DFT results

When the (001) facet of ε-iron monosilicide (11.2 Å thick film) is calculated with PET-OMat-S (machine-learned potential), the surface energy per unit area is 2.22 J m-2.
Measurements on W (Im-3m) find a mean surface energy of 2.8 J/m² (solid-vapor surface). When the (110) facet of tungsten (W) [Im-3m] (6.7 Å thick film) is calculated with DFT-r2SCAN (remark: doubtful: it includes the strain energy of another functional's geometry), the surface energy per unit area is 3.64 J m-2.
When the (010) facet of ordered Hf₀.₅Ti₀.₅ [Cm] (9.2 Å thick film) is calculated with DFT-PBEsol, the surface energy per unit area is 1.99 J m-2.
When the (11-20) facet of RbLi₂H₃ [P-3m1] (8.3 Å thick film) is calculated with MACE-MPA-0 (machine-learned potential) (remark: doubtful: the cells may differ in a second way, such as a distortion that only some of them made, so their differences needn't come from the stated change), the surface energy per unit area is -0.10 J m-2.
When the (110) surface of zinc-blende CdS [F-43m] (6.3 Å film) is calculated with MACE-MPA-0 (machine-learned potential), the surface energy per unit area is 0.38 J m-2.
When the (11-20) facet of zinc germanium nitride (ZnGeN₂) [P3m1] (4.8 Å thick film) is calculated with DFT-PBE, the surface energy per unit area is 1.21 J m-2.
We ran rigid-ion Morse (force field) on the (111) surface of Cu2O [Pn-3m] (7.5 Å film) and found that its surface energy per unit area is 0.73 J m-2.
When the (100) facet of HfTiGeSi₃ [C2] (4.3 Å thick film) is calculated with DFT-PBE (remark: doubtful: it includes the strain energy of another functional's geometry), the surface energy per unit area is 1.49 J m-2.
When the (100) facet of MnFe₅ [P2/m] (9.6 Å thick film) is calculated with PET-OMat-S (machine-learned potential), the surface energy per unit area is 2.74 J m-2.
We ran DFT-PBEsol on the (001) facet of orthorhombic Ca₃NAs (13.3 Å thick film) and found that its surface energy per unit area is 0.86 J m-2.
We ran DFT-PBE on the (101) surface of KFe2As2 [I4/mmm] (3.6 Å film) and found that its surface energy per unit area is 0.79 J m-2.
When the (110) facet of HfWFe₂ [P4/mmm] (6.4 Å thick film) is calculated with DFT-PBEsol, the surface energy per unit area is 2.39 J m-2.